{"compound": "potassium palladium chloride (K2PdCl4)", "space_group": "P4/mmm", "system": "(100) surface, top layer a half-occupied layer of K, then 2 Cl, from the bulk band edges", "method": "r2SCAN+rVV10", "ionization energy [eV]": 4.7}
{"compound": "Ag2HgSnSe3S", "space_group": "Cm", "system": "(110) surface, top layer a half-occupied layer of Hg, then Se", "method": "r2SCAN+rVV10", "mean surface energy [J/m²]": 0.39, "mean tensile surface stress averaged over directions [N/m]": 0.2}
{"compound": "K2NiF4-type Sr2SnO4", "space_group": "I4/mmm", "system": "Al_{Sn}", "method": "r2SCAN with HSE06 band edges", "remark": "further charges may be stable", "emission width at 300 K (electron capture at charge 0) [eV]": 0.69}
{"compound": "copper nickel oxide (Cu2NiO3)", "space_group": "Pmmn", "method": "r2SCAN+U", "volume [Å³/atom]": 10}
{"compound": "CaFeO2Cl", "space_group": "C2/m", "system": "(20-1) surface, top layer OCl, then Fe, from the bulk band edges", "method": "r2SCAN+U", "electron affinity [eV]": 3.6}
{"compound": "ZnTi(BO3)2", "space_group": "P21/c", "system": "H_{i}", "method": "r2SCAN with HSE06 band edges", "remark": "further charges may be stable", "transition level above valence band (+1/0) [eV]": 3.27, "transition level below conduction band (+1/0) [eV]": 1.11}
{"compound": "rock-salt CaSe", "space_group": "Fm-3m", "system": "self-trapped hole (STH)", "method": "r2SCAN+rVV10", "remark": "no self-trapped carrier was found", "trapping energy [eV]": 0.00}
{"compound": "magnesium aluminum telluride (MgAl2Te4)", "space_group": "I-4", "system": "(001) surface, top layer a half-occupied layer of Al, then 2 Te, from the bulk band edges", "method": "HSE06", "ionization energy [eV]": 7.0}
{"compound": "celestine (SrSO4)", "space_group": "Pnma", "system": "(100) surface, top layer O, then S, 2 O and Sr, from the bulk band edges", "method": "r²SCAN", "ionization energy [eV]": 9.4}
{"compound": "lutetium vanadium oxide (LuV2O6)", "space_group": "P-1", "system": "(001) surface, top layer O, then O and V", "method": "r2SCAN+U", "surface energy [J/m2]": 0.8}
{"compound": "TaCoP", "space_group": "Pnma", "system": "(210) surface, ending in P over Ta", "method": "r²SCAN", "moment within spheres of topmost atoms (Co) [μB]": 1.00}
{"compound": "HgBeSe2", "space_group": "I-42d", "method": "r²SCAN", "calculated least direct gap [eV]": 1.37, "calculated band gap with spin-orbit coupling [eV]": 1.29}
{"compound": "Ca2CoTeO6", "space_group": "P21/c", "system": "(11-2) surface, top layer 0.5 O (out of 2 O), then a half-occupied layer of CoTe, 1.5 O (out of 2 O) and O, from the bulk band edges", "method": "r2SCAN+U", "electron affinity [eV]": 2.9}
{"compound": "Si2ON2", "space_group": "Cmc21", "system": "(110) surface, top layer SiN, then O", "method": "r²SCAN", "outer atoms move out from slab middle (Si) [Å]": -0.39, "outer atoms move out from slab middle (N) [Å]": -0.05}
{"compound": "Ca5Ge3O11", "space_group": "P-1", "system": "Pm_{Ca}, 2i site, fractional coordinates 0.29, 0.7, 0.0, growth regime where this defect forms most readily", "method": "r2SCAN with HSE06 band edges", "remark": "further charges may be stable", "formation energy with Fermi level in mid gap [eV]": -0.92}
{"compound": "manganese palladium oxide (MnPdO6)", "space_group": "P1", "method": "r2SCAN+rVV10", "exfoliation energy [meV/Å²]": 22.8, "exfoliation energy [meV/atom]": 61, "layer step in vacuum level [eV]": 0.42, "layer thickness between outermost nuclei [Å]": 2.14}